GeSi₅ [Imm2], -1.5% [010] uniaxial strain by r²SCAN (remark: without LO-TO splitting) -> highest zone-center phonon 517 cm⁻¹
LT-PtTiGe, -1% [001] uniaxial strain by LDA (remark: without LO-TO splitting) -> highest zone-center phonon 256 cm⁻¹